MnV2Co6Ge3 (manganese vanadium cobalt germanide) (Immm, No. 71); GGA-PBEsol; K_0: 223 GPa
Mg3PdAl3Ge2 (P-62m); r²SCAN; K_0: 84 GPa
ordered Cs0.5Rb0.5CdSb0.5As0.5 (Imm2, No. 44); GGA-PBEsol; K_0: 20 GPa
intermetallic Sr2Ir3CuGa4 (P-4m2, No. 115); GGA-PBEsol; K_0: 110 GPa
Zr2TiN (zirconium titanium nitride) (Immm, No. 71); GGA-PBEsol; K_0: 149 GPa
intermetallic Al2Mo5 (R-3m, No. 166); PET-OMat-S (machine-learned potential); K_0: 186 GPa
Ca3Ag3As2Sb (P-62m); GGA-PBEsol; K_0: 67 GPa
Rh4PdPt3O8 (R-3m); MACE-MPA-0 (machine-learned potential); K_0: 150 GPa